Calculations on Tl2MnVF6 [Fm-3m] with r²SCAN+U yield a m_e* (DOS) of 0.77 m_e, a N_C (300 K) of 1.7e+19 per cm³, an energy separation to the next conduction band of the same spin of 1.21 eV, a separation between E_c↑ and E_c↓ of 0.03 eV, a hole eff. mass of 33 m_e and a DOS effective mass m*_DOS (holes) of 32 m_e.